Simulation summary

| Compound | Space group | Functional | Formation energy per atom [eV/atom] |
|---|---|---|---|
| AcSbOS2 | P4/nmm | r2SCAN+rVV10 | -1.89 |
| C₁₈H₂₀N₂NiO₄ | P1̄ | r2SCAN+rVV10 | -0.18 |
| Rb₄ScNp₃S₈ | R3̄m | r2SCAN+rVV10 | -1.94 |
| In₇Ga₂ | P3̄1m | r2SCAN meta-GGA | 0.06 |
| LiNH₂SO₃ | Pca2₁ | r2SCAN meta-GGA | -1.23 |
| LiSeBr₄ | P1̄ | r2SCAN+rVV10 | -0.63 |
| Sr₂LaInSe₅ | Cmc2₁ | r2SCAN+rVV10 | -1.89 |
| LiPu₂S₃ | Immm | r2SCAN meta-GGA | -2.00 |
| K3PaPu2Te6 | C2/m | r2SCAN+rVV10 | -1.38 |
| Pa2Br8Cl | C2/m | r2SCAN+rVV10 | -1.67 |
| Y₂AgBiO₆ | R3 | r2SCAN meta-GGA | -2.25 |
| Zr₆TiNb | I4/mmm | r2SCAN meta-GGA | 0.09 |
| V₅Ga₂Si | I4/mcm | r2SCAN meta-GGA | -0.34 |
| Y₇GaS₅ | Cmcm | r2SCAN meta-GGA | -1.89 |
| Y3AuIn2 | P4/mmm | r2SCAN meta-GGA | -0.71 |
| Pd₅Cu₄Au | P4/mmm | r2SCAN meta-GGA | -0.12 |
| K₃YAs₂O₆ | P3̄m1 | r2SCAN meta-GGA | -2.23 |
| CaZn(TeO3)2 | C2/c | r2SCAN+rVV10 | -1.71 |
| La₂AgAuSn₂ | P3m1 | r2SCAN meta-GGA | -0.84 |
| Sc₃MgIr₂ | P4/mmm | r2SCAN meta-GGA | -0.79 |
| CH₃KO₄S | P2₁/c | r2SCAN+rVV10 | -1.18 |
| RhPdGe | F4̄3m | r2SCAN meta-GGA | -0.49 |
| Mg₆CuAg₅ | Cmmm | r2SCAN meta-GGA | -0.18 |
| CuOsF₆ | P3̄1c | r2SCAN+U | -1.88 |